Calculated properties

HSE06 hybrid DFT run on alpha-PbO2-type calcium dichloride finished: calculated band gap = 7.0 eV; vs experiment: CaCl2 (Pnnm): band gap = 10.5 eV (single crystal, XPS and quantum yield)
WC run on tetragonal Ba2Sr2P2O (I4/mmm, No. 139) finished: calculated band gap = 0.5 eV